{"compound": "In on GaAs(001)", "method": "r2SCAN with HSE06 band edges", "remark": "this method failed a lab check: a barrier's change between two contacts on one III–V crystal; this method failed a lab check: a barrier's change between two nitrides or other such compounds on Si or Ge", "n-type SBH [eV]": 0.849, "p-type SBH [eV]": 0.376, "expt.": "In on GaAs: Schottky barrier for electrons 0.83 eV (300 K, n-type; average where reported values spread), Schottky barrier for holes 0.55 eV (single crystal, (110) face, in situ cleaved, p-type, UPS)"}
{"compound": "cubic ZrIr3(100)/cubic SrO(100) contact", "method": "r2SCAN+rVV10 with HSE06 band edges", "remark": "this method failed a lab check: a barrier's change between two metals on one substrate", "n-type SBH [eV]": 1.94, "p-type SBH [eV]": 2.83}